compound  symmetry  functional  calculated E<sub>gap</sub> [eV]
monoclinic S<sub>4</sub>SnZr  C2/m, No. 12  DFT-HSE06  0.85
cubic CoLiSnZr  F-43m, No. 216  DFT-HSE06  1.51
Ba4GdMn3O12  R-3m  r²SCAN+U  0.00
triclinic Cs<sub>2</sub>F<sub>6</sub>O<sub>2</sub>  P1, No. 1  DFT-HSE06  2.85
triclinic disodium calcium diphosphate (Na<sub>2</sub>CaP<sub>2</sub>O<sub>7</sub>)  P-1, No. 2  GW (G0W0 from r²SCAN)  8.70
tetragonal CoHf<sub>3</sub>Ni<sub>2</sub>  P4/mmm, No. 123  DFT-r2SCAN  0.00
monoclinic Cu<sub>3</sub>Zn<sub>7</sub>  C2/m, No. 12  DFT-r2SCAN  0.00
Na3Zn2NiF9  P-3m1  DFT-HSE06  5.45
tetragonal GaIr<sub>2</sub>Zr  I4/mmm, No. 139  DFT-r2SCAN  0.00
triclinic Ca<sub>5</sub>Mo<sub>2</sub>N<sub>7</sub>  P-1, No. 2  DFT-HSE06  2.20
ilmenite-type O<sub>3</sub>SbTl  -  DFT-HSE06  3.26
rhombohedral AuCuO<sub>2</sub>  R-3m, No. 166  DFT-HSE06  0.00